Simulation summary

Within rev-vdW-DF2, the reaction between surface-bound ZnCl and H that leaves Zn and HCl adsorbed on the (110) plane of tungsten (remark: this method missed its lab check; no saddle was found on the path) is found to have a proposed-path barrier height with the reactants adsorbed far apart as the zero of energy of 2.16 eV.
Within harmonic transition-state theory on RPBE//rev-vdW-DF2, the conversion of adsorbed CH₂C(O)O and adsorbed oxygen into adsorbed CHC(O)O and adsorbed OH on Mo(321) is found to have a log10(kf/s⁻¹) at 200 °C, per site at unit coverages of 0.2, a log10(kf/s⁻¹) at 300 °C, per site at unit coverages of 2.4, a log10(kf/s⁻¹) at 400 °C, per site at unit coverages of 4.0 and a log10 of the backward rate constant in site⁻¹ s⁻¹ at 300 °C and unit coverages of 4.0.
An O atom (bonded to H and C, and to Ru of the surface) of intact adsorbed CF3COOH on adsorbate-free Ru(0001) (adsorption density 0.99 nm⁻²) was studied in RPBE ΔSCF on r2SCAN+rVV10 geometries (remark: not checked against measurements), where its O 1s BE shift (adsorbate-free surface WF added, ref. O bound to H and C in CF₃COOH gas) equals -3.80 eV.
Within r2SCAN+rVV10//rev-vdW-DF2, the reaction Ni(acac)* → Ni(CH3C(O)CC(CH3)O)* + H* on Al/Ni-terminated NiAl(110) (acac: acetylacetonate) (remark: this method puts whole depositions too far uphill) is found to have a reaction energy for separately adsorbed reactants and products of 0.06 eV.
WF₆ on amorphous InGaZnO₄ with 6.9 OH/nm² (non-dissociative adsorption, θ = 0.86 nm⁻²) was studied in ωB97M-V//r2SCAN+rVV10 (remark: not checked against measurements; one small patch, and a learned potential made the glass; the surface is metastable, as it has a lower form; a bond of the surface opens), where its adsorption energy, defined as E(adsorbate/surface) − E(surface) − E(free adsorbate) equals -2.16 eV.
an O vacancy near the interface in HfO₂/SiO₂/Si(001) (interface 4 (bottom Si(001) face against a-SiO₂), d = 0.9 Å into the SiO₂, site bonded to 2 Si atoms) was studied in HISS (remark: one site in one model; shallow levels aren't counted), where its thermodynamically stable charge state across the entire band gap of Si equals 0.00 e.
Within DD-r2SCAN, the O–Al complex (Oᵢ–Al_La) in hexagonal lanthana (most favourable atomic arrangement for each defect charge) (remark: the supercell may bias an open shell's anisotropy; not checked against measurements) is found to have an algebraically smallest eigenvalue of Pij, the elastic dipole tensor, in the +1 charge state with EF at the valence-band edge (positive if the crystal expands) of -10.9 eV, an intermediate principal value of the elastic dipole tensor (positive = expansive) for charge state +1, Fermi level at the VBM of -3.6 eV and a largest eigenvalue of the defect force-dipole tensor at charge +1, with the Fermi level at the valence band edge (positive when the defect expands the lattice) of 6.8 eV.
Within DD-PBE0, molecular O₂ trapped interstitially in an amorphous In/Ga/Zn oxide, In:Ga:Zn = 1:2:1 (site: beside a void, form at q = 0: triplet O₂, metal bonds: none on the first O, Zn at 2.32 Å on the second O) (remark: a learned potential made the glass; not checked against measurements, and a related check on crystals missed; one site in one model) is found to have an E_CBM - E(0/2-) of 1.20 eV, an E_CBM - E(0/-) of 1.47 eV and an E_CBM - E(-/2-) of 0.94 eV.
Within r²SCAN, tetragonal (P42/nmc) Hf₀.₅Zr₀.₅O₂ doped with 6.25 at.% Si (cation basis) (epitaxially strained to the (001) plane of the polar phase at 0% biaxial strain, in its own lowest-energy orientation, single Hf₁₅Zr₁₅Si₂O₆₄ SQS) (remark: the same calculation in r2SCAN+rVV10 missed its lab check; the tetragonal cell is distorted, and is tetragonal only on average; linear only in small fields) is found to have a mean static dielectric constant at fixed strain of 30.9, a zero-frequency out-of-plane permittivity, strain-clamped, with in-plane fourfold axis of 35.7, a smallest eigenvalue of the static εr tensor at zero strain change of 19.3, an intermediate principal value of the clamped static dielectric tensor of 30.9 and a maximum principal static dielectric constant, strain-clamped of 42.5.
Within r2SCAN-D4//PBE0-D3(BJ), the gas-phase reaction SiHEt3 → SiHEt2 + Et is found to have a ΔH_diss(298 K) of the bond of 329.4 kJ mol⁻¹.
Within scalar-relativistic Hartree-Fock, an isolated neutral Ca–Os atom pair (most stable electronic state found, E = 0 for the dissociated atoms) (remark: not checked against measurements; lacks spin-orbit coupling, which matters here) is found to have a pair interaction energy at an interatomic distance of 1 Å of 143.8 eV, a pair interaction energy at an interatomic distance of 1.1 Å of 91.38 eV, a pair interaction energy at an interatomic distance of 1.2 Å of 58.95 eV, a pair interaction energy at an interatomic distance of 1.3 Å of 38.31 eV, a pair interaction energy at an interatomic distance of 1.4 Å of 25.14 eV and a pair interaction energy at an interatomic distance of 1.5 Å of 16.89 eV.
Within r2SCAN+rVV10, polar orthorhombic (Pca21) Hf0.5Zr0.5O2 with In on 12.5% of the cation sites and compensating vacancies on 3.12% of the O sites (stress-free, one quasi-random Hf14Zr14In4O62 cell, uniform polarization reversal with the polar and spacer layers swapping roles) is found to have an average anion displacement during polarization switching, measured against the cations of 0.469 Å and an effective charge of an anion over its travel of -1.96 e.
the reaction CH2CHCCH* → CHCHCCH* + H* on Si-terminated IrSi(011) (axes b < a < c) was studied in RPBE//rev-vdW-DF2 (remark: not checked against measurements), where its reaction energy for separately adsorbed reactants and products equals 0.11 eV.
A free-standing 0.59 nm thick (001) film of NbAs (I41md) (4 atomic layers, unlike faces with the top one Nb-terminated, with 8.3 Cl atoms/nm² adsorbed in an ordered layer on the top face) was studied in r²SCAN, where its Cl height above the topmost atom of the film equals 1.86 Å and its d_min(Cl_ads–Nb) equals 2.55 Å.
A Cl atom (in AlCl2; bonded to Al; accepting an H bond from O; one of 2 alike) of the adsorbed product of the step O-H* + AlCl3 → O-AlCl2* + HCl on hydroxylated alpha-phase Al₂O₃ (0001) with 15.3 × 10¹⁴ bridging OH groups per cm² (adsorption density 0.73 nm⁻²) was studied in r2SCAN ΔSCF on r2SCAN+rVV10 geometries (remark: its lab check passed, but had no case like this; the product may have lower forms), where its Cl 2p3/2 BE (vs. E_vac of the adsorbate-free surface, one-point calibration to experiment) equals 202.37 eV.
The etch reaction ZrF4(s) + 4 HCOOH(g) → Zr(HCOO)4(g) + 4 HF(g) of ZrF₄ bulk (C2/c) was studied in r2SCAN+rVV10, where its overall ΔE per removed atom equals 3.32 eV.
Randomly placed P atoms on Ir sites in iridium (Fm-3m) (2.9 defects per 100 lattice sites, static lattice, directionally averaged) was studied in r2SCAN + Kubo-Greenwood on PBEsol geometries (remark: not checked against measurements; spin-orbit coupling, which is left out, would probably raise it), where its residual resistivity ρ0 equals 14.4 μΩ-cm and its concentration-normalised residual resistivity of the defects equals 5.0 μΩ cm per % of sites.
Si–C scission (cluster: SiF₃-CH₃, model for: low-k OSG, etchant: aq. HF₂⁻) (2 additional explicit water molecules, 1 M etchant, associative mechanism) was studied in LC-ωPBE-D3(BJ)/SMD//B3LYP-D4 (remark: this method missed its lab check), where its ΔG(separated reactants → reactant complex) at 25 °C equals 30.4 kJ mol⁻¹, its relative Gibbs energy of TS1 (Si-F bond forming and H transfer, 25 °C, separated reactants taken as zero) equals 36.3 kJ mol⁻¹, its G(first intermediate, adduct) − G(separated reactants) at 25 °C equals 11.0 kJ mol⁻¹, its G_rel of intermediate 2 (adduct, 25 °C, reference: reactants at infinite separation) equals 47.4 kJ mol⁻¹, its Gibbs energy of the third transition state relative to the separated reactants (Si-C breaks and H transfer, 25 °C) equals 125.6 kJ/mol and its Gibbs energy ΔG of the post-reactive complex relative to the reactants at infinite separation (25 °C) equals -111.2 kJ mol⁻¹.
Within PBEsol ΔSCF on r2SCAN geometries, an O atom (bonded to 1 Al at 1.82 Å, 2 Ti at 1.99 to 2.23 Å and 1 Hf at 2.08 Å; 1.0 Å outside the electrode's outer plane) in a stack of amorphous HfO₂ capacitor with Ti₃AlC(001) electrodes (remark: atoms' shifts narrowly missed their lab check; one small model of the interface; the stack's own moments are left out; the shift's zero is unsure by a few tenths of an eV) is found to have a ΔEB(O 1s) relative to the a-HfO₂ average taken 3–5.5 Å from the metal electrode of -0.25 eV, an O 1s ΔBE (initial state only, vs. the a-HfO₂ average taken 3–5.5 Å from the metal) of -0.02 eV and a final-state screening component of the O 1s XPS shift relative to the mean line 3–5.5 Å into the amorphous HfO₂ from the metal of -0.23 eV.
Within rev-vdW-DF2, a 6-atom Ag cluster on Si(111), with one H on each top Si atom (lowest form found, unreacted with the surface) (remark: the same calculation in r2SCAN+rVV10 missed its lab check; a larger cell may hold a lower, longer shape; rests on an intact structure that is metastable against reacting with the surface) is found to have an energy gain per atom on clustering of isolated adatoms (positive if clustering is favorable) of 1.16 eV, a single-atom removal energy, referenced to an isolated adatom on the surface of 1.88 eV, an energy per atom relative to the bulk metal of 1.14 eV, a binding energy per atom relative to free atoms (positive = bound) of 1.63 eV, an energy required to break up into separate 4- and 2-atom clusters on the surface of 1.71 eV and an energy required to break up into separate 3- and 3-atom clusters on the surface of 2.26 eV.
One impact of a neutral 25 eV Ar atom on slab of Si₀.₅Ge₀.₅(100)-(2×1) with one Cl at each end of every surface dimer (incident along the normal, on a line that passes 1.58 Å from Cl 1.9 Å above the top and 1.82 Å from Si 2.5 Å below the top, slab at 0 K) was studied in r2SCAN molecular dynamics (remark: the total energy wasn't well conserved; one trajectory, not a mean), where its kinetic energy of the remaining atoms at the end of the simulation (586 fs) equals 7.40 eV, its final ΔE_pot (t = 586 fs) equals 7.47 eV and its cumulative energy removed by heat-bath damping at the end of the run (t = 586 fs) equals 7.22 eV.
Within RPBE, the coincidence interface of Ru(0001) with Si-terminated 3C-SiC(111) (4:3 coincidence cell, rotation angle 30°, SiC strained by 1.4% and 1.4%) (remark: the same calculation in r2SCAN missed its lab check; an idealized interface) is found to have a work of adhesion, Wad of 3.58 J/m2.
the aqueous oxidation of the Si-H bond of Si(OSiH3)3-H (a cluster model of silicon's native oxide) by H2O2 with F⁻ (3 further explicit waters, etchant at 1 mol/L, its parts already together, multistep oxidation) was studied in ωB97M-V/C-PCM//B3LYP-D4 (remark: this method missed its lab check; probably too high, as this functional overestimates saddles with a long O-O bond), where its effective activation Gibbs energy at 25 °C (maximum rise above the lowest preceding minimum, reactants included) equals 111.2 kJ mol⁻¹ and its base-10 logarithm of the per-bond Eyring rate in s⁻¹ at 25 °C and a pre-associated etchant concentration of 1 mol L⁻¹ equals -6.7.
Within r2SCAN+rVV10//rev-vdW-DF2, scission of a ring bond in cyclo[C(CH₂CH₃)(O)CHCHCHCH]*, yielding CH₃CH₂C(O)CHCHCHCH*, on Ni(111) (remark: the same calculation in rev-vdW-DF2 missed its lab check) is found to have a forward barrier Ea,fwd, referenced to the adsorbed reactant of 0.47 eV.
Within r2SCAN+rVV10, rock salt AlN with Ga on 33.3% of the cation sites (stress-free, one quasi-random Al32Ga16N48 cell) is found to have a Bader charge of Al (average) of 2.54 e, a Bader charge of Ga (average) of 1.79 e and a Bader charge of N (average) of -2.29 e.
Tricarbonyl(trimethylenemethane)ruthenium adsorbed on a full inhibitor layer of benzotriazole (bound by benzotriazole + NH2* → C6H4N3* + NH3; 3.4 per nm²), less one molecule per cell, on amorphous Si3N4 with 4.3 NH2 and 4.3 NH per nm² (1.16 nm² cell) was studied in r2SCAN+rVV10 (remark: one patch of a glass that a learned potential made; the slab has a lower form), where its smallest adsorbate–inhibitor C–C separation equals 3.10 Å, its elevation of the precursor's Ru above the highest non-hydrogen atom of the undisturbed layer equals -0.6 Å and its net charge of the adsorbed molecule by Bader charge analysis equals -0.02 e.
A surface O atom (bonded to 2 Hf, and to Hf of the adsorbate; 0.6 Å below the adsorbate-free surface's top heavy atom) beside the adsorbed product of the step O-H* + O-HfCl3* → (O)2HfCl2* + HCl (earlier: HfCl4 binds at O-H and loses Cl as HCl) on hydroxylated m-HfO₂(-111) with terminal and bridging OH coverages of 2.3 and 2.3 nm⁻² (adsorption density 0.76 nm⁻²) was studied in r2SCAN+rVV10 (remark: the product may have lower forms), where its shortest O–Hf bond equals 2.12 Å, its O-Hf bond length (max) equals 2.22 Å and its length of the O-Hf bond to the adsorbed species equals 1.92 Å.
Within HISS, molecular N₂ trapped interstitially in an amorphous In/Ga/Zn oxide, In:Ga:Zn = 1:1:2 (at a site next to a void, relaxing in charge state 0 to molecular N₂ with one N not bonded to any metal and the other bonded to Zn at 2.49 Å, Fermi level at the CBM, relative to N₂ gas) (remark: a learned potential made the glass; not checked against measurements; without dispersion; one site in one model) is found to have an E^f (q = 0) of 1.99 eV.
Within optB88-vdW//rev-vdW-DF2, Rh(EtCp) adsorbed on Rh(111) precovered with 4.0 N per nm² (cell cross-section 1.01 nm^2) (remark: the same calculation in rev-vdW-DF2 missed its lab check on clean surfaces) is found to have a formation energy referenced to solid Rh and gas-phase CH₄ and H₂ of 5.52 eV and an adsorption energy difference from the bare surface (positive if weaker) of -0.36 eV.
Within rev-vdW-DF2 on r2SCAN+rVV10 geometries, one CO molecule in amorphous SiO2 of ordinary density, built by bond switching (at one cell's bottleneck, in a ring of 7 Si and 7 O atoms, centred 2.36 Å from the nearest atom of the undisturbed glass, closest contact C to O 2.57 Å) (remark: not checked against measurements; the glass is a bond-switching model) is found to have a percolation barrier for permeation through the glass, measured from the free gas of 0.54 eV and a diffusion energy barrier ΔE_diff (top of the easiest pathway through the glass, with the lowest-energy site as zero) of 0.80 eV.
the gas-phase dissociative electron attachment e⁻ + SnH3(OSiMe3) → SnH2(OSiMe3) + H⁻ was studied in B2GP-PLYP-D3(BJ)//ωB97X-D3(BJ) (remark: not checked against measurements), where its thermodynamic energy threshold E_thr at 0 K equals 2.56 eV.
atomic H on the Si-terminated C54-TiSi2(111) surface (axes a < b < c, 1.5 H atoms/nm², most stable site) was studied in BEEF-vdW on rescaled rev-vdW-DF2 geometries (remark: the same calculation in rev-vdW-DF2 missed its lab check on pure metals; the clean surface is partly reconstructed), where its ΔE_H = E(H*) − E(*) − ½ E(H₂, gas) equals -0.15 eV.